1. Ag9Cu (P4/mmm), (110) surface, film thickness 4.1 Å: LDA (remark: doubtful: it includes the strain energy of another functional's geometry) surface energy 1.34 J/m²
2. orthorhombic perovskite ScAlO3, Li_Al center, 1 out of 8: r2SCAN substitution energy 7.83 eV
3. ZrPtZnIn (F-43m), (110) surface, film thickness 9.3 Å: GAM work function 4.24 eV
4. PtCu (I41/amd), (001) surface, film thickness 15.2 Å: HSE06 density of states within about 0.2 eV of the Fermi level 0.616 states/eV per atom
5. Mg2Pd2Ag3Au9 (C2): r2SCAN volume 17.0 Å³ per atom
6. Ti6PdSn (Pm-3), V_Sn^{×} center, simulation box of 32 atoms: PBEsol density of states within about 0.4 eV of the Fermi level 1.327 states/eV per atom
7. MgCdCoAs2O8 (P1): PBEsol (remark: doubtful) hole mass (harmonic mean over directions) 4.974 m_e
8. Sr2PtH6 (Cmce), (110) surface, film thickness 10.2 Å: r2SCAN surface energy 0.65 J/m²
9. Sr2ScAgTe4 (P2/m): PET-OMAD-S (machine-learned potential) shear modulus (Hill average) 21.06 GPa, Young's modulus (Hill average) 54.56 GPa, highest zone-centre vibration of the computed cell 209.0 cm⁻¹, Poisson's ratio (Hill average) 0.295, longitudinal speed of sound in a polycrystal 3.553 km/s, transverse speed of sound in a polycrystal 1.915 km/s
10. CdCN2 (R-3m), As_Cd center, 1 out of 8: HSE06 (remark: doubtful) net spin moment of the cell 0.250 μB, largest spin moment on one atom 0.073 μB
11. AuCu5Ga2 (I4/mmm), neutral Au-on-Ga antisite, 32-atom cell, from the pure elements: HSE06 (remark: doubtful: it includes the strain energy of another functional's geometry) defect formation energy 0.32 eV
12. CdHgTe2 (P3121), Li_Hg center, 1 out of 9: r2SCAN+D3(BJ) substitution energy -0.74 eV
13. Sn2AgAu3In2Bi2 (P3m1): r2SCAN+D3(BJ)-ATM (remark: doubtful: the cell and its end members may not have kept one structure) energy of mixing from SnAu2InBi and SnAg2InBi in the P3m1 structure 4.546 meV/atom
14. Sn2GeSi (Ama2), (010) surface, 12.1 Å slab, dangling bonds saturated with H: PBEsol (remark: doubtful: the cell's symmetry or starting geometry may have kept it from a lower structure) surface energy relative to the bulk and H2 molecules 0.474 J/m²
15. HfGe2SiO8 (Pm), neutral Ge vacancy (site 1 of 2), 48-atom cell, from the pure elements: r2SCAN defect formation energy 12.06 eV
16. ScRhSi3 (Cmmm), (100) surface, 5.9 Å film: HSE12s work function 4.65 eV